Relaxed structures from a DFT study of W on Si's site at the Si core of the Frank partial of vacancy type in SiC (P63mc)

They can include metastable forms and reference structures, such as a clean host or a free molecule. Learned potentials proposed many of the starting structures, and made any amorphous part.

The defect in the dipole's cell (C360Si359W), relaxed in r2SCAN:
720
Lattice="15.9459 -19.0004 0.0069 16.0182 19.0004 0.1043 0 0 12.3107" pbc="T T T"
Si 19.472 -8.432 0.046
C 14.191 -6.49 0.047
C 21.252 -8.991 0.051
Si 24.797 -8.026 0.067
C 19.476 -6.544 0.066
Si 15.976 -5.93 0.063
Si 21.23 -5.86 0.068
C 16.021 -4.06 0.096
C 21.24 -3.993 0.081
C 10.704 -3.71 0.064
Si 17.783 -3.439 0.099
Si 12.542 -3.337 0.098
C 17.856 -1.566 0.131
Si 16.118 -0.934 0.147
Si 21.287 -0.905 0.085
C 8.988 2.868 0.117
C 19.481 3.421 0.135
Si 10.731 3.751 0.149
Si 21.246 3.968 0.124
Si 16.026 4.059 0.141
C 10.689 5.611 0.113
Si 7.121 5.752 0.065
C 21.278 5.834 0.103
C 16.008 5.932 0.116
Si 12.457 6.381 0.114
Si 17.77 6.57 0.108
C 7.129 7.66 0.064
C 12.467 8.261 0.094
C 17.768 8.462 0.088
Si 10.66 8.692 0.086
Si 15.992 9.08 0.088
C 10.662 10.576 0.068
C 12.683 -1.511 0.177
Si 10.974 -0.869 0.229
C 16.11 0.931 0.175
C 21.196 0.915 0.19
Si 14.377 1.552 0.196
Si 19.491 1.552 0.167
C 14.287 3.413 0.154
C 11.037 0.92 0.287
Si 9.218 1.026 0.394
Si 6.358 0.23 1.224
C 4.498 -0.357 1.349
C 7.996 -3.321 1.407
C 2.632 -2.902 1.45
Si 4.46 -2.307 1.421
Si 0.809 0.327 1.435
C 16.799 -16.748 1.477
C 18.626 -14.196 1.522
C 13.254 -14.022 1.509
Si 15.048 -13.477 1.518
Si 20.413 -13.514 1.548
C 15.049 -11.563 1.545
C 9.731 -11.112 1.522
Si 13.288 -10.825 1.538
C 7.944 -8.396 1.504
Si 11.512 -8.152 1.54
C 6.164 -5.68 1.478
Si 7.968 -5.229 1.464
C 25.548 0.434 1.512
Si 27.363 0.584 1.542
C 6.353 2.288 1.48
Si 2.676 2.881 1.473
C 20.405 -11.584 1.574
Si 18.611 -10.993 1.562
C 18.598 -9.093 1.579
C 13.265 -8.933 1.555
C 23.924 -8.737 1.601
Si 16.828 -8.455 1.575
Si 22.118 -8.295 1.594
C 16.839 -6.567 1.599
C 22.115 -6.424 1.606
C 11.515 -6.269 1.556
Si 18.604 -5.936 1.608
Si 13.334 -5.834 1.589
Si 23.861 -5.681 1.6
C 18.637 -4.063 1.633
C 13.391 -3.984 1.632
C 23.828 -3.845 1.599
Si 15.174 -3.419 1.641
Si 20.386 -3.404 1.631
Si 9.813 -3.012 1.607
C 29.119 -2.924 1.58
Si 25.448 -2.846 1.581
W 24.02 -0.72 1.618
C 30.922 -0.3 1.556
C 27.429 2.556 1.584
Si 29.233 3.054 1.589
Si 8.039 3.312 1.63
Si 23.882 3.758 1.59
C 8.032 5.224 1.616
C 23.938 5.613 1.605
C 18.64 5.928 1.649
Si 25.756 5.987 1.61
Si 9.778 6.105 1.643
Si 20.418 6.495 1.638
C 9.798 7.99 1.626
Si 7.983 8.383 1.605
C 15.122 8.427 1.631
C 20.419 8.381 1.621
Si 23.995 8.712 1.613
Si 13.328 8.95 1.629
Si 18.657 9.073 1.623
C 13.317 10.851 1.609
C 18.643 10.973 1.607
Si 11.509 11.316 1.604
Si 22.203 11.409 1.603
Si 16.86 11.633 1.605
C 11.494 13.237 1.593
C 16.844 13.556 1.588
Si 13.221 14.099 1.588
Si 18.641 14.172 1.58
Si 14.984 16.76 1.566
C 15.266 -1.554 1.685
C 20.478 -1.542 1.662
Si 13.54 -0.915 1.714
Si 18.713 -0.937 1.674
C 13.559 0.928 1.746
C 18.68 0.926 1.717
Si 22.152 1.439 1.71
Si 16.945 1.562 1.712
C 11.676 3.325 1.7
C 22.105 3.307 1.658
C 16.89 3.439 1.682
Si 13.406 3.994 1.689
Si 18.637 4.053 1.673
C 13.37 5.846 1.657
Si 15.124 6.54 1.651
C 9.945 -1.179 1.796
Si 11.821 1.509 1.8
C 8.76 -0.069 2.043
C 7.281 -0.562 2.611
Si 7.18 -2.513 2.901
Si 3.575 0.307 2.922
C 14.071 -16.681 3.021
Si 15.895 -16.09 3.024
Si 8.846 -7.856 3.042
C 8.83 -5.956 3.02
Si 5.313 -4.951 3.01
C 5.346 -3.006 2.97
C 1.732 -0.323 2.964
Si 24.643 1.223 3.044
C 3.595 2.24 3.004
Si 5.41 2.911 3.028
C 15.927 -14.166 3.053
Si 17.723 -13.551 3.065
Si 12.392 -13.297 3.052
C 17.722 -11.633 3.094
C 12.386 -11.386 3.074
Si 15.947 -10.966 3.089
Si 21.267 -10.88 3.12
Si 10.638 -10.576 3.063
C 15.936 -9.072 3.108
C 21.252 -8.99 3.127
C 10.599 -8.684 3.072
Si 14.177 -8.367 3.101
Si 19.472 -8.432 3.124
Si 24.797 -8.025 3.138
C 14.191 -6.49 3.125
C 19.475 -6.545 3.145
C 24.796 -6.149 3.134
Si 15.976 -5.93 3.142
Si 21.228 -5.863 3.149
Si 10.657 -5.575 3.094
Si 26.511 -5.229 3.127
C 10.704 -3.71 3.142
C 26.474 -3.279 3.116
Si 28.173 -2.316 3.114
C 28.145 -0.25 3.095
Si 30.013 0.364 3.106
C 24.714 3.054 3.115
Si 26.577 3.322 3.128
C 5.389 4.875 3.08
C 26.609 5.239 3.148
Si 7.121 5.752 3.143
Si 23.079 6.311 3.145
C 7.129 7.661 3.141
C 10.661 10.577 3.142
C 21.305 10.839 3.144
C 15.975 10.984 3.148
Si 14.176 11.559 3.144
Si 19.54 11.582 3.142
C 14.15 13.5 3.129
C 19.529 13.503 3.123
Si 15.933 14.19 3.124
C 15.911 16.119 3.107
Si 17.735 16.751 3.092
C 16.022 -4.06 3.174
C 21.238 -3.998 3.169
Si 17.784 -3.438 3.178
Si 12.542 -3.337 3.175
Si 22.974 -3.32 3.151
C 17.859 -1.565 3.212
Si 16.12 -0.935 3.224
Si 21.3 -0.914 3.24
C 8.988 2.868 3.194
C 14.289 3.412 3.231
C 19.494 3.416 3.212
Si 10.731 3.751 3.227
Si 21.259 3.958 3.198
Si 16.028 4.058 3.218
C 10.689 5.611 3.19
C 21.283 5.826 3.173
C 16.009 5.932 3.193
Si 12.457 6.382 3.191
Si 17.77 6.569 3.185
C 23.079 8.189 3.15
C 12.467 8.262 3.172
C 17.768 8.462 3.165
Si 10.659 8.692 3.162
Si 21.324 8.947 3.155
Si 15.992 9.08 3.166
C 12.682 -1.512 3.254
C 23.08 -1.448 3.266
Si 10.973 -0.869 3.306
C 16.115 0.93 3.253
C 21.296 0.915 3.297
Si 19.545 1.548 3.254
Si 14.38 1.552 3.273
C 11.036 0.92 3.364
Si 9.218 1.026 3.471
Si 6.357 0.23 4.302
C 4.498 -0.357 4.427
Si 7.968 -5.229 4.541
C 7.996 -3.322 4.484
C 2.632 -2.903 4.528
Si 4.46 -2.307 4.499
Si 0.809 0.326 4.518
C 16.798 -16.75 4.557
C 18.626 -14.197 4.601
C 13.244 -14.036 4.587
Si 15.042 -13.485 4.596
Si 20.413 -13.514 4.626
C 15.046 -11.568 4.622
C 9.733 -11.107 4.6
Si 18.611 -10.993 4.64
Si 13.288 -10.824 4.617
C 13.265 -8.933 4.633
C 7.944 -8.395 4.581
Si 11.512 -8.152 4.617
C 11.515 -6.269 4.633
C 6.164 -5.68 4.556
C 30.924 -0.302 4.643
C 25.355 0.416 4.574
Si 27.258 0.522 4.623
C 6.353 2.287 4.558
Si 2.676 2.881 4.552
Si 14.983 16.758 4.645
C 20.405 -11.584 4.651
C 18.598 -9.094 4.658
C 23.925 -8.738 4.677
Si 16.828 -8.456 4.654
Si 22.117 -8.302 4.672
C 16.839 -6.568 4.678
C 22.114 -6.434 4.684
Si 18.603 -5.937 4.687
Si 13.334 -5.834 4.666
Si 23.863 -5.709 4.68
C 18.634 -4.065 4.713
C 13.39 -3.985 4.71
C 23.842 -3.891 4.683
Si 15.173 -3.419 4.718
Si 20.381 -3.406 4.716
Si 9.813 -3.013 4.684
Si 25.494 -2.973 4.678
C 29.116 -2.927 4.657
Si 24.228 -1.106 4.706
C 27.389 2.518 4.663
Si 29.209 3.03 4.668
Si 8.039 3.312 4.707
C 22.101 3.343 4.749
Si 23.885 3.783 4.676
Si 18.642 4.051 4.749
C 8.032 5.224 4.694
C 23.941 5.629 4.676
C 13.37 5.846 4.734
C 18.642 5.927 4.725
Si 25.76 5.995 4.69
Si 9.778 6.104 4.721
Si 15.124 6.54 4.728
Si 20.42 6.494 4.711
C 9.798 7.989 4.704
Si 7.984 8.382 4.681
C 15.122 8.427 4.708
C 20.42 8.38 4.696
Si 23.995 8.714 4.69
Si 13.328 8.949 4.706
Si 18.658 9.073 4.699
C 13.317 10.851 4.686
C 18.643 10.972 4.684
Si 11.508 11.314 4.677
Si 22.202 11.409 4.681
Si 16.86 11.633 4.683
C 11.491 13.236 4.662
C 16.843 13.556 4.666
Si 13.219 14.096 4.664
Si 18.641 14.172 4.658
C 15.265 -1.555 4.761
C 20.453 -1.546 4.764
Si 13.539 -0.915 4.79
Si 18.704 -0.936 4.76
C 13.558 0.927 4.821
C 18.695 0.928 4.79
Si 16.954 1.563 4.785
C 11.675 3.325 4.777
C 16.893 3.439 4.758
Si 13.406 3.994 4.765
C 9.944 -1.18 4.874
Si 11.82 1.509 4.877
Si 22.185 1.496 4.893
C 8.759 -0.069 5.121
C 7.281 -0.562 5.689
C 5.347 -3.007 6.048
Si 7.18 -2.513 5.979
C 1.731 -0.324 6.044
Si 3.575 0.306 6.001
Si 24.505 1.26 6.005
C 14.056 -16.691 6.099
Si 15.886 -16.096 6.101
C 15.921 -14.171 6.13
Si 17.72 -13.554 6.143
Si 12.389 -13.3 6.13
Si 10.638 -10.575 6.142
Si 8.845 -7.856 6.12
C 8.829 -5.956 6.098
Si 5.313 -4.952 6.088
C 3.595 2.239 6.082
Si 5.41 2.91 6.106
C 17.721 -11.635 6.172
C 12.386 -11.387 6.151
Si 15.945 -10.969 6.167
Si 21.267 -10.882 6.199
C 15.935 -9.074 6.186
C 21.252 -8.994 6.206
C 10.599 -8.683 6.15
Si 14.176 -8.368 6.179
Si 19.472 -8.433 6.202
Si 24.799 -8.036 6.219
C 14.19 -6.49 6.203
C 19.477 -6.546 6.222
C 24.801 -6.165 6.217
Si 15.975 -5.931 6.219
Si 21.232 -5.865 6.226
Si 10.657 -5.575 6.172
Si 26.522 -5.259 6.216
C 21.246 -3.999 6.244
C 10.703 -3.711 6.219
Si 22.986 -3.319 6.224
C 26.495 -3.329 6.214
Si 28.169 -2.331 6.196
C 23.143 -1.422 6.234
C 28.099 -0.272 6.17
Si 29.986 0.356 6.181
C 24.707 3.083 6.198
Si 26.557 3.319 6.21
C 5.388 4.875 6.158
C 26.608 5.241 6.225
Si 7.121 5.752 6.22
Si 23.078 6.317 6.224
C 7.13 7.66 6.218
C 23.079 8.193 6.227
C 12.469 8.259 6.249
C 17.769 8.462 6.242
Si 10.662 8.689 6.24
Si 21.323 8.947 6.232
Si 15.992 9.08 6.243
C 10.665 10.572 6.22
C 21.305 10.839 6.221
C 15.975 10.983 6.225
Si 14.175 11.557 6.222
Si 19.539 11.582 6.22
C 14.148 13.498 6.206
C 19.529 13.503 6.2
Si 15.931 14.188 6.202
C 15.909 16.117 6.185
Si 17.734 16.75 6.17
C 16.019 -4.061 6.252
Si 17.781 -3.439 6.256
Si 12.541 -3.337 6.252
C 17.849 -1.566 6.29
C 12.681 -1.512 6.331
Si 16.114 -0.935 6.302
Si 21.342 -0.915 6.296
C 16.113 0.931 6.323
Si 19.532 1.548 6.34
Si 14.379 1.552 6.347
C 8.988 2.868 6.272
C 14.289 3.413 6.307
C 19.491 3.418 6.292
Si 10.731 3.751 6.304
Si 21.251 3.978 6.285
Si 16.028 4.058 6.294
C 10.689 5.611 6.267
C 21.279 5.84 6.254
C 16.009 5.932 6.269
Si 12.457 6.381 6.269
Si 17.771 6.569 6.261
Si 10.972 -0.869 6.383
C 11.036 0.92 6.441
C 21.271 0.914 6.399
Si 9.217 1.026 6.549
Si 6.358 0.229 7.379
C 4.499 -0.358 7.505
C 16.793 -16.752 7.634
C 6.164 -5.68 7.634
Si 7.968 -5.229 7.619
C 7.996 -3.322 7.562
C 2.632 -2.904 7.606
Si 4.46 -2.308 7.577
Si 0.801 0.324 7.594
C 25.262 0.454 7.591
C 6.353 2.287 7.635
Si 2.673 2.879 7.629
C 18.624 -14.199 7.678
C 13.239 -14.04 7.664
Si 15.037 -13.489 7.674
Si 20.411 -13.516 7.704
C 15.044 -11.571 7.7
C 20.404 -11.585 7.729
C 9.733 -11.107 7.678
Si 18.61 -10.995 7.717
Si 13.287 -10.825 7.695
C 18.598 -9.095 7.735
C 13.264 -8.934 7.711
Si 16.828 -8.457 7.731
C 7.944 -8.395 7.659
Si 22.118 -8.304 7.75
Si 11.511 -8.152 7.696
C 11.514 -6.27 7.712
Si 13.333 -5.834 7.744
C 29.115 -2.932 7.738
Si 24.218 -1.104 7.729
C 30.908 -0.306 7.717
Si 27.196 0.526 7.684
C 27.374 2.515 7.74
Si 29.196 3.024 7.746
C 11.497 13.22 7.749
C 16.843 13.555 7.743
Si 13.22 14.092 7.745
Si 18.64 14.171 7.735
Si 14.979 16.755 7.724
C 23.926 -8.743 7.756
C 16.839 -6.568 7.755
C 22.116 -6.436 7.762
Si 18.604 -5.937 7.764
Si 23.865 -5.712 7.758
C 18.635 -4.065 7.788
C 13.388 -3.985 7.787
C 23.842 -3.894 7.758
Si 15.17 -3.419 7.795
Si 20.384 -3.407 7.787
Si 9.813 -3.013 7.762
Si 25.494 -2.973 7.755
C 15.259 -1.554 7.837
C 20.467 -1.548 7.817
Si 18.709 -0.938 7.827
Si 8.039 3.312 7.785
C 16.888 3.44 7.835
C 22.091 3.353 7.829
Si 23.879 3.787 7.754
Si 13.405 3.994 7.842
Si 18.636 4.054 7.827
C 8.032 5.223 7.772
C 23.936 5.635 7.756
C 13.371 5.845 7.811
C 18.64 5.93 7.803
Si 25.757 5.995 7.767
Si 9.779 6.104 7.798
Si 15.125 6.539 7.805
Si 20.416 6.502 7.791
C 9.8 7.988 7.782
Si 7.984 8.379 7.76
C 15.124 8.426 7.786
C 20.419 8.385 7.775
Si 23.995 8.713 7.769
Si 13.33 8.946 7.784
Si 18.657 9.074 7.777
C 13.32 10.846 7.765
C 18.643 10.973 7.762
Si 11.511 11.305 7.759
Si 22.202 11.408 7.759
Si 16.859 11.633 7.761
Si 13.536 -0.914 7.867
C 13.556 0.928 7.896
C 18.672 0.926 7.863
Si 16.94 1.563 7.86
C 11.675 3.325 7.854
C 9.945 -1.179 7.952
Si 11.819 1.51 7.953
Si 22.149 1.505 7.989
C 8.76 -0.069 8.199
C 7.282 -0.562 8.766
C 5.347 -3.007 9.126
Si 7.18 -2.513 9.057
C 1.731 -0.325 9.118
Si 3.575 0.305 9.077
Si 24.455 1.263 9.081
C 14.05 -16.693 9.175
Si 15.883 -16.098 9.178
C 15.919 -14.172 9.208
Si 17.719 -13.555 9.22
Si 12.385 -13.303 9.208
C 17.72 -11.636 9.249
C 12.385 -11.389 9.229
Si 15.944 -10.97 9.244
Si 10.637 -10.577 9.22
C 10.599 -8.684 9.229
Si 8.845 -7.857 9.199
C 8.829 -5.956 9.176
Si 5.313 -4.952 9.165
C 28.063 -0.271 9.24
C 3.595 2.238 9.158
Si 5.41 2.91 9.183
C 5.388 4.874 9.235
Si 17.734 16.75 9.247
Si 21.267 -10.882 9.276
C 15.934 -9.075 9.263
C 21.252 -8.994 9.284
Si 14.176 -8.369 9.256
Si 19.472 -8.433 9.279
Si 24.799 -8.036 9.298
C 14.19 -6.491 9.28
C 19.477 -6.546 9.299
C 24.8 -6.166 9.297
Si 15.975 -5.931 9.296
Si 21.232 -5.866 9.302
Si 10.657 -5.575 9.25
Si 26.521 -5.26 9.295
C 16.018 -4.061 9.328
C 21.244 -4.001 9.318
C 10.703 -3.71 9.297
Si 17.779 -3.439 9.33
Si 12.541 -3.337 9.331
Si 22.982 -3.317 9.292
C 26.493 -3.332 9.29
Si 28.161 -2.329 9.274
C 23.131 -1.422 9.259
Si 29.97 0.356 9.253
C 8.988 2.868 9.35
C 24.7 3.083 9.275
Si 26.546 3.314 9.287
C 26.605 5.238 9.302
C 10.689 5.61 9.345
Si 7.121 5.751 9.298
C 21.275 5.845 9.332
C 16.008 5.933 9.348
Si 23.077 6.314 9.306
Si 12.458 6.38 9.347
Si 17.77 6.571 9.339
C 7.13 7.66 9.297
C 23.079 8.191 9.308
C 12.469 8.259 9.327
C 17.769 8.463 9.32
Si 10.662 8.689 9.319
Si 21.323 8.947 9.312
Si 15.992 9.08 9.321
C 10.665 10.571 9.301
C 21.305 10.839 9.3
C 15.975 10.983 9.303
Si 14.175 11.557 9.301
Si 19.539 11.582 9.298
C 14.148 13.498 9.286
C 19.529 13.503 9.278
Si 15.931 14.188 9.28
C 15.909 16.117 9.262
C 17.846 -1.567 9.357
C 12.682 -1.511 9.41
Si 16.111 -0.934 9.375
Si 21.33 -0.916 9.354
C 16.104 0.931 9.4
Si 19.5 1.549 9.411
Si 14.374 1.553 9.424
C 14.286 3.413 9.385
C 19.481 3.421 9.369
Si 10.731 3.751 9.382
Si 21.241 3.985 9.361
Si 16.025 4.059 9.372
Si 10.973 -0.868 9.461
C 11.037 0.92 9.519
C 21.218 0.909 9.461
Si 9.218 1.026 9.627
Si 6.358 0.229 10.457
C 7.996 -3.321 10.64
C 4.498 -0.358 10.582
C 16.796 -16.751 10.708
C 13.238 -14.041 10.742
C 7.944 -8.396 10.738
C 6.164 -5.68 10.712
Si 7.968 -5.229 10.697
C 2.632 -2.903 10.683
Si 4.46 -2.308 10.654
Si 0.805 0.325 10.666
C 25.253 0.447 10.668
C 6.353 2.287 10.713
Si 2.674 2.88 10.705
C 18.625 -14.198 10.755
Si 15.037 -13.488 10.752
Si 20.412 -13.515 10.781
C 15.044 -11.57 10.778
C 20.405 -11.584 10.807
C 9.731 -11.111 10.756
Si 18.611 -10.994 10.794
Si 13.286 -10.826 10.772
C 18.598 -9.094 10.812
C 13.264 -8.934 10.788
C 23.925 -8.739 10.836
Si 16.828 -8.457 10.808
Si 22.118 -8.301 10.827
Si 11.512 -8.152 10.773
C 16.838 -6.568 10.832
C 22.114 -6.434 10.84
C 11.515 -6.269 10.789
Si 18.602 -5.938 10.84
Si 13.334 -5.834 10.822
Si 23.863 -5.707 10.834
C 23.84 -3.889 10.831
Si 9.813 -3.012 10.84
Si 25.49 -2.967 10.827
C 29.114 -2.926 10.815
Si 24.208 -1.103 10.754
C 30.916 -0.304 10.784
Si 27.189 0.529 10.771
C 27.373 2.512 10.817
Si 29.197 3.023 10.823
Si 23.873 3.769 10.832
C 8.032 5.223 10.849
C 23.936 5.622 10.84
Si 25.756 5.989 10.845
Si 7.984 8.382 10.839
Si 23.995 8.712 10.848
C 13.318 10.85 10.843
C 18.643 10.973 10.84
Si 11.509 11.312 10.84
Si 22.202 11.408 10.837
Si 16.86 11.633 10.839
C 11.492 13.232 10.833
C 16.844 13.555 10.821
Si 13.218 14.096 10.823
Si 18.641 14.171 10.813
Si 14.98 16.757 10.799
C 18.631 -4.067 10.863
C 13.39 -3.984 10.865
Si 15.173 -3.418 10.873
Si 20.377 -3.409 10.858
C 15.265 -1.553 10.917
C 20.44 -1.553 10.871
Si 13.539 -0.914 10.946
Si 18.693 -0.936 10.896
C 18.651 0.927 10.939
Si 16.929 1.564 10.937
Si 8.039 3.312 10.863
C 11.675 3.325 10.932
C 16.885 3.441 10.914
C 22.082 3.353 10.895
Si 13.406 3.994 10.921
Si 18.632 4.056 10.905
C 13.37 5.846 10.89
C 18.639 5.931 10.882
Si 9.778 6.104 10.876
Si 15.124 6.54 10.884
Si 20.416 6.499 10.872
C 9.799 7.989 10.86
C 15.123 8.427 10.864
C 20.419 8.383 10.855
Si 13.329 8.948 10.862
Si 18.657 9.074 10.856
C 9.945 -1.179 11.03
C 13.558 0.928 10.977
Si 11.821 1.51 11.033
Si 22.121 1.496 11.004
C 8.761 -0.069 11.276
C 7.282 -0.561 11.844
Si 7.18 -2.513 12.134
Si 24.369 1.226 12.131
C 14.066 -16.684 12.25
Si 5.313 -4.951 12.243
C 5.347 -3.006 12.203
C 23.079 -1.419 12.243
C 1.731 -0.323 12.195
Si 3.575 0.306 12.154
C 3.595 2.239 12.236
Si 15.892 -16.092 12.253
C 15.925 -14.168 12.285
Si 17.722 -13.552 12.297
Si 12.385 -13.303 12.285
C 17.722 -11.633 12.327
C 12.384 -11.389 12.307
Si 15.946 -10.966 12.32
Si 10.637 -10.578 12.297
C 15.935 -9.072 12.34
C 10.599 -8.685 12.306
Si 14.176 -8.368 12.333
Si 8.846 -7.857 12.276
C 8.83 -5.956 12.254
Si 10.657 -5.575 12.328
C 28.122 -0.254 12.308
Si 30.001 0.362 12.321
Si 5.41 2.91 12.26
C 5.389 4.875 12.313
C 15.91 16.119 12.339
Si 17.734 16.751 12.324
Si 21.267 -10.88 12.354
C 24.797 -6.151 12.377
Si 26.515 -5.233 12.379
Si 22.976 -3.304 12.362
C 26.48 -3.292 12.375
Si 28.168 -2.317 12.353
C 24.702 3.039 12.365
Si 26.552 3.302 12.363
C 26.603 5.229 12.38
Si 23.078 6.308 12.384
C 23.079 8.187 12.386
Si 21.324 8.946 12.39
C 21.305 10.839 12.378
C 15.975 10.984 12.381
Si 14.175 11.559 12.378
Si 19.54 11.582 12.375
C 14.15 13.5 12.363
C 19.53 13.503 12.356
Si 15.932 14.19 12.357
